Crystal  Symmetry  Case  Functional  Remark  E_f [eV]
NbMo2Pt  P42/mmc, No. 131  neutral antisite Mo on the Pt sublattice, 32-atom cell, from the pure elements  DFT-r2SCAN  -  0.8
RuZnSn4  I4/mcm, No. 140  neutral vacancy on the Zn sublattice, 24-atom cell, from the pure elements  DFT-PBEsol  doubtful  0.0
MgAc2O4  I4/mmm, No. 139  neutral vacancy on the Ac sublattice, 35-atom cell, from the pure elements  MS2  doubtful: it includes the strain energy of another functional's geometry  11.1
In2Al3As4Sb  I-4m2, No. 119  neutral Li interstitial defect, 30-atom cell, from the pure elements  DFT-PBEsol  -  0.1
In4P3As  P-4m2, No. 115  neutral vacancy on the In sublattice (next to 4 P), 32-atom cell, from the pure elements  DFT (LDA)  doubtful: it includes the strain energy of another functional's geometry  4.3
In2AlN2As  P3m1, No. 156  neutral vacancy on the In sublattice (4-fold site), 24-atom cell, from the pure elements  DFT (LDA)  doubtful: it includes the strain energy of another functional's geometry  5.2
W3Si5C8  Cm  neutral Si-on-C antisite (site 4 of 8), 32-atom cell, from the pure elements  PET-OMAD-S (machine-learned potential)  -  1.8
MgIn2HfO6  R3, No. 146  neutral vacancy on the O sublattice (site 1 of 2), 40-atom cell, from the pure elements  SevenNet-0 (machine-learned potential)  -  4.3
Al7As5Sb2  I-4m2, No. 119  neutral vacancy on the Sb sublattice, 28-atom cell, from the pure elements  rev-vdW-DF2  doubtful: it includes the strain energy of another functional's geometry  2.9
Y3Pt2Zn9  C2/m  neutral Zn vacancy (9-fold site), 28-atom cell, from the pure elements  PET-OMat-S (machine-learned potential)  -  0.9
Ti5Ta3C4  R3m, No. 160  neutral vacancy on the Ti sublattice (site 3 of 3), 24-atom cell, from the pure elements  DFT-PBEsol  -  4.8
Y2TaNbSi2  P-4m2, No. 115  neutral H interstitial defect, 24-atom cell, from the pure elements  r2SCAN+SOC  doubtful: it includes the strain energy of another functional's geometry  -1.0
Ba6PtAu2Zn  R3, No. 146  neutral antisite Zn on the Au sublattice (next to 1 Zn), 30-atom cell, from the pure elements  PET-OMat-S (machine-learned potential)  -  1.3
TiNb2Ge6  C222, No. 21  neutral vacancy on the Nb sublattice, 36-atom cell, from the pure elements  BLYP  doubtful: it includes the strain energy of another functional's geometry  1.8
YSc4In3N8  C2/m, No. 12  neutral vacancy on the N sublattice (next to 1 In and 5 Sc), 32-atom cell, from the pure elements  DFT (LDA)  doubtful: it includes the strain energy of another functional's geometry  3.5
Ta2RhC  R-3m, No. 166  neutral vacancy on the Rh sublattice, 28-atom cell, from the pure elements  DFT-HSE06  doubtful: it includes the strain energy of another functional's geometry  3.3